| Compound | Symmetry | System | measured | Theory | Remark | Calculated band gap [eV] |
|---|---|---|---|---|---|---|
| Ta3WRu2 | - | (101) thin film, approx. thickness: 9 Å, orientation: {310} (parent cubic basis), substitution: Pt for outermost Ru | - | HSE06 | - | 0.0 |
| Ag3In2Sn2 | C2/m | (001) surface, 9.6 Å film | - | HSE06 | - | 0.0 |
| LaCoGeN | P4/nmm | (100) surface, 5.7 Å film | - | PBEsol+DMFT | - | 0.0 |
| Ti3Nb | Amm2, #38 | - | Ti3Nb (phase not stated): band gap = 0 eV (a metal, no gap) | r²SCAN | - | 0.0 |
| (001) Ti2VGe6 surface | C222, #21 | thickness t = 20.0 Å | - | WC | - | 0.0 |
| (001) Co2Pt surface | I41/amd, #141 | thickness t = 11.0 Å | - | r²SCAN | - | 0.0 |
| (10-10) CaAg2In surface | P63/mmc, #194 | thickness t = 12.3 Å | - | HSE06 | - | 0.0 |
| Rh4InSn6 | I-42m, #121 | - | - | PBEsol | - | 0.0 |
| (110) Cs2Sb surface | Pnma, #62 | thickness t = 8.8 Å | - | N12 | doubtful: the gap is so narrow that the bands may be crossed or inverted | 0.0 |
| InGaPAs | Pmm2 | (010) surface, 10.2 Å film | - | HISS | - | 1.5 |
| (010) V5Cu surface | Cmmm, #65 | thickness t = 12.0 Å | - | r²SCAN | - | 0.0 |
| BaAg2SnSe2STe | P1, #1 | - | - | PBEsol | - | 0.3 |
| Pd6MgIn | Cmmm, #65 | - | - | r²SCAN | - | 0.0 |
| Au3Ag4 | C2/m | - | - | r2SCAN-L | - | 0.0 |
| (001) YNi4P2 surface | P42/mnm, #136 | thickness t = 3.6 Å | - | MVS | - | 0.0 |
| W2Ga2Al7 | C2/m | (010) surface, 12.2 Å film | - | optB86b-vdW | - | 0.0 |
| Cs2CuAuCl2Br4 | I4/mmm | (100) surface, 14.9 Å film | - | r²SCAN | - | 0.8 |
| (10-10) Sc3NiAu2 surface | P-3m1, #164 | thickness t = 12.1 Å | - | BLYP | - | 0.0 |
| (11-20) ZrNb3Al2C2 surface | P3m1, #156 | thickness t = 7.8 Å | - | TM | - | 0.0 |
| (001) HfCoGe surface | Pnma, #62 | thickness t = 10.7 Å | - | PBEsol | - | 0.0 |
| BaPt2P | Fddd, #70 | - | - | r2SCAN+D3(BJ) | - | 0.0 |
| Sn3PtS7Te | R3m, #160 | - | - | HSE06 | - | 1.0 |
| ZrNbTe4 | C2/m, #12 | two-dimensional structure, 1-layer | - | HSE06+D3(BJ) | - | 0.0 |
| Fr2NaInF6 | Fm-3m | - | - | r2SCAN+SOC | - | 5.6 |
| CsRb3Ag2PAs | Pm, #6 | - | - | PBEsol | - | 1.0 |
| Ti2Nb | I4/mmm | (001) surface, 4.4 Å film | bulk Ti2Nb (phase not stated): band gap = 0 eV (a metal, no gap) | HSE06 | - | 0.0 |
| GdPd4In | F-43m | - | - | HSE06 | - | 0.0 |
| (111) Pd6Zn2B surface | Fm-3m, #225 | thickness t = 18.3 Å | - | HSE06 | - | 0.0 |
| (111) Ni6Zn2C surface | Fm-3m, #225 | thickness t = 4.2 Å | - | HSE06 | - | 0.0 |
| (001) Ti3MoIr surface | Cmcm, #63 | thickness t = 8.8 Å | - | HSE06 | - | 0.0 |
| BaLaNO | Pca21 | - | - | TASK | - | 2.7 |
| (101) ordered Li2S0.5Se0.5 surface | P4/mmm, #123 | thickness t = 13.4 Å | - | HSE06 | - | 4.1 |